formula; symmetry; functional; result
RhPdSn6; C2/m; r2SCAN; "nearest neighbours (Rh–Sn) 2.67 Å; nearest neighbours (Pd–Sn) 2.70 Å"
NiRh3B3; R-3, rhombohedral; r2SCAN; "absorption of a small sphere in water (400 to 700 nm) 16 μm²/μm³; absorption of a small sphere in water (700 to 1350 nm) 6.1 μm²/μm³"
Sr4NiZn3; Pmm2, orthorhombic; r2SCAN; "electrons per atom (filled shells, Ni 3d) 9.2; band centre from the Fermi level (filled shells, Ni 3d) -1.32 eV; electrons per atom (filled shells, Zn 3d) 10; band centre from the Fermi level (filled shells, Zn 3d) -7.32 eV"
Sr2Ag3In2; Cmcm, orthorhombic; r2SCAN; "colour CIELAB (L*) 81; colour CIELAB (a*) -1; colour CIELAB (b*) 2; colour CIELAB (C*) 2"
Tl2TiBrCl5; I4mm, tetragonal; r2SCAN+rVV10; "hole mass (in the ab plane) 1.4 m_e; hole mass (along c) 1.3 m_e"
Pt2BiTe; P-6m2; r2SCAN; "mean Bader basin volume (Pt) 21.4 Å³; mean Bader basin volume (Bi) 22.5 Å³; mean Bader basin volume (Te) 24.6 Å³"
Y4PdZn3; P4/mmm, tetragonal; r2SCAN; volume 22.3 Å³/atom
CuNiFe2Cr8S16; R3m, rhombohedral; r2SCAN; electron effective mass 4.00 m_e
BaNi2Ga2; Fddd; r2SCAN; "mean Bader basin volume (Ba) 26.4 Å³; mean Bader basin volume (Ni) 17.4 Å³; mean Bader basin volume (Ga) 20.0 Å³"
Ba2Au5Ga4; Fmmm; r2SCAN; states at the Fermi level 0.43 per eV per atom
Ca2Pt4ZnAl3; P-4m2, tetragonal; r2SCAN; calculated band gap with spin-orbit coupling 0.00 eV
YIrZn; Pnma, orthorhombic; r2SCAN; "electrons per atom (filled shells, Y 4d) 2.2; band centre from the Fermi level (filled shells, Y 4d) -2.79 eV; electrons per atom (filled shells, Ir 5d) 8.4; band centre from the Fermi level (filled shells, Ir 5d) -2.42 eV; electrons per atom (filled shells, Zn 3d) 9.9; band centre from the Fermi level (filled shells, Zn 3d) -7.27 eV"